Calculated properties

Calculations on the Ti→Ni substitution at the coincident-site-lattice interface of C54 TiSi2(001) and two-layer graphene (one solute atom per 0.59 nm², matched at 1:4 surface cells, rotated by 0.1°, graphene strained by -2.8% and -3.4%, with a the shortest axis and c the longest) with r2SCAN+rVV10 (remark: not checked against measurements; an idealized interface, with no sites tried inside the graphene) yield a min E_seg vs. substitutional solute in bulk TiSi2 (E_seg < 0: segregation favored) of -1.48 eV.